[GGA-PBEsol] V5MnRu4 in P4/mmm: volume = 12.8 Å³ per atom
[r²SCAN] lithium niobite (LiNbO2), Sc dopant on a Nb site (Sc_Nb), substituted fraction x = 1/8: lattice constant a = 2.923 angstrom, lattice parameter c = 10.36 angstrom, average of the 6 shortest interatomic distances from the doping site = 2.151 angstrom, relative variation of the volume per atom = 0.892 %
[GGA-PBEsol] AlCoCuTa in P4mm, tetragonal: enthalpy of formation = -0.27 eV/atom
[HSE] AlC2Nb2W in P6_3mc, hexagonal, In dopant on an Al site (In_Al), substituted fraction x = 1/8: near-Fermi-level density of states (DOS, window half-width ≈ 0.4 eV) = 0.320 states/eV per atom
[r²SCAN] AgMg5Rh in P4/mmm, tetragonal, neutral interstitial Ag (Ag_i), 28-atom supercell, referenced to the pure elements: formation energy = -0.71 eV
[HSE] Ga6N5Sb in Pm, neutral N vacancy (site 3 of 5), 24-atom cell: near-Fermi-level density of states (DOS, window half-width ≈ 0.4 eV) = 0.128 states/eV per atom
[GGA-PBEsol] Rb3IrO4 in I4/mmm, Cl substituting for O, 6.25% Cl: near-Fermi-level density of states (DOS, window half-width ≈ 0.4 eV) = 0.400 states/eV per atom, near-E_F spin polarization = 62.54 %, total magnetic moment per cell = 7 μ_B, maximum atom-resolved spin moment = 0.782 μ_B
[HSE] PuTe2 in P4/nmm, tetragonal, (100)-oriented surface, t_film = 10.9 Å: near-Fermi-level density of states (DOS, window half-width ≈ 0.2 eV) = 0.252 states/eV per atom, near-E_F spin polarization = 49.73 %, maximum atom-resolved spin moment = 4.873 μ_B
[GGA-PBEsol] Hf4Ta4Ga3Si in P2: enthalpy of formation = -0.46 eV/atom
[LDA] Cs2Rh2Se3S in Cm (remark: doubtful: it includes the strain energy of another functional's geometry): enthalpy of formation = -0.83 eV/atom
[WC] Ca2MgS3 in Immm, orthorhombic, (001)-oriented surface, t_film = 11.6 Å: E_surf = 1.02 J m⁻²
[HISS] N6Zn in C2, monoclinic, neutral N-site vacancy (V_N) (site 6 of 8), 42-atom supercell: calculated maximum bandgap in the neighbourhood of the Fermi energy = 3.294 eV, calculated E_gap (HOMO-LUMO) = 3.294 eV, total magnetic moment per cell = 1 μ_B, maximum atom-resolved spin moment = 0.220 μ_B
[LDA] Y4ScAg5 in P4/mmm: near-Fermi-level density of states (DOS, window half-width ≈ 0.2 eV) = 0.691 states/eV per atom
[r2SCAN+rVV10] Cu8Ni in I4/mmm, tetragonal, (001)-oriented surface, t_film = 3.6 Å: E_surf = 2.12 J m⁻²
[r²SCAN] Al3HfNi4 in P4/mmm, tetragonal, neutral Hf-site vacancy (V_Hf), 32-atom supercell: avg. 1NN radial relaxation around the defect (+ outward, − inward) = -0.014 angstrom, displacement d_max of the most displaced host atom = 0.095 angstrom
[r²SCAN] BCuS2 in I-42d, tetragonal, As dopant on a B site (As_B), substituted fraction x = 1/10: energy of substitution = 2.92 eV
[HSE] BrSbSr2 in I4_1/amd, tetragonal: calculated E_g^dir = 1.691 eV, hole eff. mass (directional harmonic avg.) = 0.473 m_e
[SOGGA] Ni4Ti3 in R-3, rhombohedral: near-Fermi-level density of states (DOS, window half-width ≈ 0.4 eV) = 0.900 states/eV per atom
[GGA-PBEsol] Ag2HgGeS3Te in Cm, (010) surface, 4.0 Å film: E_vac − E_VBM = 5.69 eV
[GGA-PBEsol] Ba2Cu3PdSb4 in P-4m2, tetragonal, neutral Cu-site vacancy (V_Cu) (4-fold site), 30-atom supercell: near-Fermi-level density of states (DOS, window half-width ≈ 0.4 eV) = 0.410 states/eV per atom
[r²SCAN] ordered Al0.25In0.75As in P-43m, cubic: volume = 26.9 Å³ per atom
[r2SCANh] As2Ga6InP5 in R3m, rhombohedral: calculated maximum bandgap in the neighbourhood of the Fermi energy = 1.372 eV, calculated E_gap (HOMO-LUMO) = 1.372 eV
[GGA-PBEsol] CuPtZr4, slab model of the (100) surface, thickness ≈ 10 Å, Ti substituted for the outermost Zr: ⟨d_NN⟩ = 2.664 angstrom, thickness excluding van der Waals radii = 7.732 angstrom, nearest-neighbour separation between a substitutional atom and the host film = 2.562 angstrom
[LAK] GaIn3SeTe3 in Cm, monoclinic, I dopant on a Te site (I_Te) (site 2 of 2), 16.7% I-doped: calculated E_gap (HOMO-LUMO) = 0.000 eV